| crystal | space group | functional | HSE06 spin splitting at the conduction band minimum [meV] | linear-in-k spin-splitting parameter of the conduction band edge from HSE06 [eV Å] | Rashba contribution to the spin texture at the conduction band edge (HSE06) [%] | proportion of conduction band edge spin polarization along one axis, HSE06 hybrid functional [%] | HSE06 overall share of conduction-band-edge spins along a single axis [%] | ΔE_valley (VBM, HSE06) [meV] |
|---|---|---|---|---|---|---|---|---|
| Pb₂SnC₆N₃H₂₄I₇Br₂ | P1, triclinic | HSE06 with spin-orbit coupling | 210 | 2.13 | 45 | 64 | 52 | 0.000 |